- wurtzite BeO, H in an interstitial position, charge -1, C3v symmetry: PBEsol at r²SCAN's lattice interatomic distance d_H–Be from the defect H, averaged over 3 adjacent Be atoms 1.443 Å